Calculated properties

| formula | space group | theory | remark | electron effective mass [m₀] |
|---|---|---|---|---|
| CuS2C2O6F6 | P-1 | HSE06+D3(BJ) | doubtful | 7.47 |